Calculated properties

P at the Σ3 (112)[1-10] symmetric tilt grain boundary in fcc Ir, interstitial, 5.52 solute atoms per nm² | r2SCAN (remark: the solute changed the boundary's structure) | closest P-Ir approach: 2.23 angstrom | closest P-P approach: 2.72 angstrom | net Bader charge of the P solute atom: 0.34 e | dilation normal to the GB plane relative to the clean GB: 0.56 angstrom